With rev-vdW-DF2, we obtain for Co(iPr-amd)2 adsorbed on Co/Si-terminated CoSi(100) precovered with 2.6 CH3 per nm² (1.56 nm² cell, iPr-amd: N,N'-diisopropylacetamidinate) (remark: a bond is so stretched that an adsorbate may be little more than its pieces) a Co-N bond length within the adsorbate of 1.91 Å.